Simulation summary

With GFN1-xTB (tight binding), we obtain for SnSi7 (P-43m) an energy of mixing from Sn and Si in the Fd-3m structure of 32.49 meV/atom.

With LAK, we obtain for ordered Sn₀.₈₇₅Si₀.₁₂₅ (P-43m) (remark: doubtful: it includes the strain energy of another functional's geometry) an energy of mixing from Sn and Si in the Fd-3m structure of 79.26 meV/atom.